conversion of adsorbed Al(C$_2$H$_5$)$_3$ and adsorbed NiCl$_2$ into adsorbed Al(C$_2$H$_5$)$_3$Cl and adsorbed NiCl on Al/Ni-terminated NiAl(110) by optB88-vdW//rev-vdW-DF2 (remark: this method puts whole depositions too far uphill) -> energy of reaction with all species adsorbed separately 0.18 eV
gas-phase ion-pair dissociation e⁻ + AlH(AsH$_3$) → Al(AsH$_3$)⁺ + H⁻ + e⁻ by PBE0-D3(BJ)//ωB97X-D3(BJ) (remark: not checked against measurements; the neutral has a lower form) -> thermochemical reaction threshold ΔE(0 K) 7.78 eV
Sc at the Σ3 (112)[1-10] symmetric tilt grain boundary in bcc Mo, substituting for Mo 1.4 Å from the boundary plane, one solute atom per 0.73 nm² by DFT-r2SCAN (remark: this method missed its lab check) -> energy change on moving the solute from a substitutional site in bulk Mo to the segregation site 0.09 eV
the gas-phase ion-pair formation e⁻ + ZnEtBr → ZnBr⁻ + C2H5⁺ + e⁻ by ωB97M-V//ωB97X-D3(BJ) (remark: not checked against measurements) -> thermochemical reaction threshold ΔE(0 K) 8.66 eV
α-AlF3(11-20), reaction Al* + 3 F* + 3 SiCl4(g) → Al vacancy + AlCl3(g) + 3 SiFCl3(g) at a top Al atom (originally bonded to 5 F), 1.39 nm² cell by r²SCAN+rVV10 (remark: this method missed its lab check on which materials etch) -> ΔE$_{overall}$ per atom removed 3.32 eV
AlN(10-10), with one OH on each top Al and one H on each top N, after adsorbing 4.3 HCl per nm², reaction HCl(g) → HCl(surface, split or whole), 0.93 nm² supercell by RPBE//r²SCAN+rVV10 (remark: not checked against measurements; a rebuilt layer, which a real surface needn't reach; the starting surface has a lower form) -> ΔE$_r$ averaged over coverage from 0 to this value -0.67 eV, coverage-averaged reaction energy, 2.2 nm⁻² → this coverage -0.66 eV
H2 adsorbed on Al/Co-terminated CoAl(110) by optB88-vdW//rev-vdW-DF2 (remark: the same calculation in rev-vdW-DF2 missed its lab check on binding energies; some starts fell apart, so it may be short-lived) -> free energy of adsorption with harmonic vibrational contributions at 200 °C and 10 Pa 0.63 eV, free energy of adsorption with harmonic vibrational contributions at 300 °C and 10 Pa 0.76 eV, free energy of adsorption with harmonic vibrational contributions at 400 °C and 10 Pa 0.89 eV
gas-phase dissociative electron attachment e⁻ + SiHMe(OEt) → SiMe(OEt)⁻ + H by ωB97M-V//ωB97X-D3(BJ) (remark: not checked against measurements) -> thermochemical reaction threshold ΔE(0 K) 2.13 eV
otherwise H-terminated Si(001)-(2×1), reaction SnCl4(g) → SnCl3* + Cl* (dissociative adsorption) at the two atoms of one dimer (bare Ge and bare Ge), 2.36 nm² supercell by ωB97M-V//r²SCAN+rVV10 (remark: not checked against measurements) -> energy of the product relative to the separated reactants -2.82 eV
Zr3In (Pm-3m) by PBEsol + Boltzmann transport with electron-phonon scattering (remark: the same calculation in r2SCAN missed its lab check) -> phonon contribution to the electrical resistivity at 295 K 28.5 uOhm cm, electron mean free path λ at 295 K, from the ρλ product and the phonon-limited resistivity 5.13 nm
pristine wurtzite ZnO(10-10), top Zn atom (originally bonded to 3 O) carrying 1 CH3COO (the surface has 1 H on its O atoms), 1.34 nm² supercell by r²SCAN+rVV10 -> atomic charge of Zn from Bader analysis 1.33 e, total net charge on the ligands (Bader) -0.70 e, outward relaxation of the Zn atom 0.40 Å, minimum Zn-surface bond length 1.90 Å, number of bonds still linking the Zn atom to the surface 3
densified form of amorphous SiO$_2$, one CH4 molecule, at the minimum-energy site of one simulation cell, centre 2.68 Å from the closest atom of the guest-free glass, closest contact H···O = 2.35 Å by r²SCAN on r²SCAN+rVV10 geometries (remark: not checked against measurements; the glass is a bond-switching model) -> incorporation energy E$_{inc}$ (free-gas reference, negative means bound) 0.36 eV
monoclinic HfO2(001) on amorphous SiO2, O atom (bonded to 1 Si at 1.61 Å and 2 Hf at 2.20 to 2.34 Å; 4.7 Å from the defect's centre; 0.2 Å into the monoclinic HfO2 from the interface) at an O vacancy with 2 La in place of 2 Hf beside it (charge -2; 1.0 Å into the monoclinic HfO2 from the interface) in a stack by r²SCAN ΔSCF on HSE06 geometries (remark: atoms' shifts narrowly missed their lab check; one small model of the interface; includes a wider rearrangement of the stack) -> O 1s XPS peak shift on the binding-energy scale, measured from the mean position inside the defect-free monoclinic-phase HfO$_2$ 0.11 eV
a-Si$_3$N$_4$ with an areal density of 4.3 per nm² for NH$_2$ and 4.3 per nm² for NH, reaction N-H* + MoO2(acac)2 → N-MoO2(acac)* + Hacac (MoO2(acac)2 = bis(acetylacetonato)dioxomolybdenum), lateral cell area 2.33 nm², under 10 Pa of gas by transition-state theory on rev-vdW-DF2//r²SCAN+rVV10 (remark: this method missed its lab check on sticking probabilities; a lower path may exist; its edge-sharing tetrahedra may be unusually reactive; one patch of a glass that a learned potential made; the slab has a lower form) -> Arrhenius parameter E$_a$ for the rate constant from the adsorbed state at 250 °C 0.58 eV, decadic logarithm of the rate coefficient in s⁻¹ for reaction out of the adsorbed state at 250 °C 7.0, log k$_b$ (base 10, backward reaction, s⁻¹) at 250 °C 10.0, log10 of the reaction probability at 250 °C -3.8
AlN (wurtzite), In content 16.7% of all cation sites, In in alternate (0001) layers only, Al$_{40}$In$_8$N$_{48}$ cell at its equilibrium lattice parameters by DFT-r2SCAN (remark: the same calculation in r2SCAN+rVV10 missed its lab check) -> electromechanical coupling coefficient k_t² 4.9 %
perovskite SrTiO3 with 2 interstitial H and 1 Sr vacancy in 8 formula units, lowest arrangement found, stress-free, space group Pm, pseudocubic axes a ≤ b ≤ c by DFT (LDA) (remark: not checked against measurements) -> lattice constant a 3.835 Å, lattice parameter b 3.866 Å, unit-cell edge length c 3.869 Å, volume per formula unit 57.37 Å^3, mean octahedron–anion–octahedron bond angle 165.6 °
dangling bond on a Si atom back-bonded to three O atoms near the interface between nitrided SiO$_2$ and Si(110), 6.1 Å into the amorphous SiO2 from interface 1, total charge 0, reaction: Si• + H2 → Si-H + H by DFT-HSE06 (remark: one path at one site in one model; this method missed its lab check) -> E$_{IS}$ relative to neutral DB + H$_2$(g) 0.03 eV, transition-state energy relative to the isolated neutral dangling bond and gas-phase H$_2$ 0.49 eV, formation energy of the final state from the neutral dangling bond and gas-phase H$_2$ 0.36 eV, reaction energy for infinitely separated reactants and products 0.32 eV
4H-SiC (P63mc), interstitial H next to interstitial H, 4H polytype, charge 0, C3v symmetry, local vibrational mode: the 3rd highest of 3, mainly a rattling of the whole H2 molecule by RPBE at r²SCAN's lattice -> wave number within the harmonic approximation 995 cm^-1
gaseous GeH(OMe)3, name: trimethoxygermane by ωB97X-D3(BJ) -> ∠(O–Ge–O)_max 112 °
gas-phase dissociation MoO2Cl2(NMe3)⁻ → MoOCl2(NMe3)⁻ + O by ωB97M-V//ωB97X-D3(BJ) (remark: not checked against measurements; far from the other functionals) -> fragmentation energy at 0 K 6.48 eV
a-GaZnO (Ga:Zn = 1:5), O atom (bonded to 4 Zn; 3.46 Å from the defect) at an O vacancy holding two H (charge +2; as one H on metal and a hydroxyl; the missing O was bonded to 4 Zn; nearest metals Zn at 2.1 Å, Zn at 2.2 Å, Zn at 2.3 Å, Zn at 2.8 Å and Zn at 3.7 Å) by HSE06 on r²SCAN geometries (remark: such values missed their lab check; a learned potential made the glass) -> ¹⁷O C_Q 1.87 MHz
isolated slab with 6 metal-atom layers built from bulk ferroelectric Pca21 HfO$_2$ in the (100) orientation, polar c axis, 2 O replaced with F (2 F per O) on each face of a 25 Å² surface cell by r²SCAN+rVV10 (remark: not checked against measurements) -> average cation Bader charge in cation layer 1 from the surface (averaged over both surfaces) 2.74 e, average cation Bader charge in cation layer 2 from the surface (averaged over both surfaces) 2.66 e, average cation Bader charge in cation layer 3 from the surface (averaged over both surfaces) 2.66 e
borophosphosilicate glass with three B and two P to 14 Si (modelled as Si28B6P4O75), one CH4 molecule, at one cell's bottleneck, in a ring of 5 Si, 1 B, 1 P and 7 O atoms, centred 1.93 Å from the nearest atom of the undisturbed glass, closest contact H to O 2.10 Å by PBE0-D3(BJ) on r²SCAN+rVV10 geometries (remark: not checked against measurements; the glass is a bond-switching model) -> activation energy for permeation, from the gas phase to the top of the easiest path through the glass 1.31 eV, percolation barrier for diffusion through the glass, measured from the deepest site 1.51 eV
hexagonal GaN, platinum in an interstitial position (Pt$_\text{i}$), total spin moment of 0 μB in the +2 charge state and 1 μB in the +1 charge state by DD-r²SCAN (remark: a lower electronic state was found; such values missed their lab check) -> Franck–Condon energy E$_{FC}$ in final charge state +2, from the ground-state geometry of initial charge state +1 1.04 eV, Huang–Rhys factor for lattice relaxation after the charge-state change +1 → +2, evaluated in charge state +2 49, effective mode energy in charge state +2, one-dimensional +2/+1 configuration coordinate 19 meV, Franck–Condon energy E$_{FC}$ in final charge state +1, from the ground-state geometry of initial charge state +2 0.72 eV, Huang–Rhys factor for lattice relaxation after the charge-state change +2 → +1, evaluated in charge state +1 44, effective mode energy in charge state +1, one-dimensional +2/+1 configuration coordinate 14 meV
a-GaZnO (Ga:Zn = 1:2), O atom (bonded to 2 Ga and 2 Zn; to 2 Ga and 1 Zn without the defect; 2.92 Å from the defect) at an O vacancy (charge +2; the missing O was bonded to 1 Ga and 2 Zn; nearest metals Zn at 2.1 Å, Ga at 2.5 Å, Zn at 2.5 Å, Ga at 2.6 Å and Ga at 3.7 Å) by LAK on r²SCAN geometries (remark: such values missed their lab check; a learned potential made the glass) -> ¹⁷O C_Q -3.74 MHz
amorphous InGaZnO$_4$ with a low mass density of 4.75 g cm⁻³, In atom (bonded to 6 O; 2.02 Å from the defect) at an O vacancy (charge +2; the missing O was bonded to 1 In and 3 Zn; nearest metals In at 2.0 Å, Zn at 2.0 Å, Zn at 2.3 Å, Zn at 3.1 Å and Zn at 3.2 Å) by DFT-r2SCAN (remark: not checked against measurements; a learned potential made the glass; without the cell's charged background, about 0.2 eV higher per unit of positive charge; with the core hole its sign may differ) -> In 1s binding energy shift in the initial-state approximation, relative to the In mean in the pristine film 0.38 eV, initial-state In 1s core-level shift (CLS) from the same atom's binding energy in the pristine structure 0.09 eV
gaseous Rh(acac)2, name: bis(acetylacetonato)rhodium by binary-encounter-Bethe (BEB) theory on Hartree-Fock orbitals with an ωB97M-V threshold (remark: not checked against measurements; Hartree-Fock's electronic state may differ from DFT's) -> maximum total electron ionization cross section σ$_{max}$ 32.5 Å², incident electron energy at maximum ionization cross section 84 eV
Ca$_5$Pt$_3$ (I4/mcm, no. 140), r2SCAN lattice parameters and atomic positions by r²SCAN + spin-orbit coupling + Boltzmann transport with a constant relaxation time (remark: the same calculation in r2SCAN missed its lab check on Hall coefficients for a constant mean free path) -> ordinary Hall coefficient R$_0$ at 295 K in a weak field parallel to a (negative for electron-like carriers) 5.31 ×10⁻¹⁰ m³/C, initial slope dρ_H/dB of the ordinary Hall resistivity at 295 K for B ∥ c (negative if electron-like) 10.7 ×10⁻¹⁰ m³/C, direction-averaged ordinary low-field Hall coefficient R$_H$ at 295 K (negative for electrons) 7.12 ×10⁻¹⁰ m³/C
SiMe3(NMe2) adsorbed on hydroxylated hexagonal La2O3(0001), with 10.0 OH per nm², coverage 0.83 per nm², intact by ωB97M-V//r²SCAN+rVV10 (remark: not checked against measurements; one of several forms of this termination; the surface is metastable, as it has a lower form) -> adsorption energy E$_{ads}$ (negative = exothermic) -0.79 eV
C on Si's site near the interface of SiO2 on the polar faces of 4H-SiC, 3.8 Å into the 4H-SiC from interface 2, the C face, (000-1), of 4H-SiC against SiO2, at a site bonded to 4 C, Fermi level at the VBM of 4H-SiC, against graphite and Si by HISS (remark: one site in one model; its depth differs with its charge; not checked against measurements) -> defect formation energy in charge state +1 4.28 eV
diamond cubic Si (Fd-3m), Fe on Si's site, charge -1, spin 5/2, about Td symmetry, nucleus: Si with 3 Si at 2.34 Å and 1 Fe at 2.39 Å, 2.39 Å from the atom with the most spin, mean of 4 alike by DFT-HSE06 (remark: the isotropic part lacks core polarization) -> ²⁹Si A-tensor principal component of least magnitude -5.64 MHz, ²⁹Si principal hyperfine coupling constant (intermediate in magnitude) -5.64 MHz, silicon-29 hyperfine interaction along the principal axis of strongest coupling -13.6 MHz
the gas-phase reaction InH2Cl → InH + HCl by r²SCAN-D4//PBE0-D3(BJ) (remark: not checked against measurements) -> heat of reaction at 298 K (ΔH, negative if exothermic) 139.2 kJ/mol